Calculations on interstitial C near the interface of SiO2 with the polar 4H-SiC faces, (0001) and (000-1) (6.1 Å into the 4H-SiC from interface 2, the C face, (000-1), of 4H-SiC against SiO2, bonded to 1 C + 2 Si at charge +2, bonded to 4 Si at charge -2) with HSE06 (remark: one site in one model; shallow levels aren't counted; a lower state of another sort isn't counted; the defect moves or rebonds away from this site) yield a stable charge state at the VBM of 4H-SiC of 2 e and a stable defect charge in the n-type limit (EF = E_CBM) of 4H-SiC of -2 e.